Calculated properties

At the WC level, ZrAuGa in F-43m (remark: without LO-TO splitting) shows a top optical phonon of 197 cm⁻¹.